O vacancy with added NH near the interface of Al2SiO5 on GaN(0001), 0.8 Å into the amorphous Al2SiO5 from interface 1, the Ga face, (0001), of GaN against Al2SiO5
functional: HISS
remark: one site in one model; a lower structure may be missing; not checked against measurements
ΔE_rxn for passivation against N2 and H2 molecules at a mid-gap E_F of GaN (negative exothermic): -0.60 eV
passivation reaction energy (negative if exothermic) from NH3, releasing H2 (Fermi level at mid-gap of GaN): 0.63 eV